Computed values

crystal	symmetry	system	functional	remark	result
CaLaCu4Ge4	C2/m	-	PET-OMAD-S (machine-learned potential)	-	lowest ω_opt(Γ) (< 0 if imaginary) 42.00 cm^-1
Ga3AsSb2	P3m1	P-for-Sb substitution (site 2 of 2), 1 in every 8 substituted	PBE	doubtful: it includes the strain energy of another functional's geometry	substitution energy E_sub -0.28 eV